Calculated properties

PBEsol gives VIr₂Te₄Se₂ [Cm] a theoretical Eg of 0.00 eV.

AM05 predicts that MgHgZnTe₃ [Imm2] has a theoretical Eg of 0.84 eV.

HSE06 predicts that Ni₂V₂O₇ (nickel pyrovanadate) [C2/c] (remark: not the ground state) has a theoretical Eg of 3.50 eV.

PBEsol predicts that the (001) Zr₅S₂ surface [C2/c] (15.9 Å slab) has a theoretical Eg of 0.00 eV.

HISS gives In₃GaN₂As₂ [Cm] a theoretical Eg of 0.00 eV.

rMGGAC predicts that Sn₃S₅Se [Cm] has a theoretical Eg of 2.11 eV.

HISS gives Ga₄AlN₂As₃ [R3m] a theoretical Eg of 0.00 eV.

MS1 gives GaAlNSb [Cc] a theoretical Eg of 0.64 eV.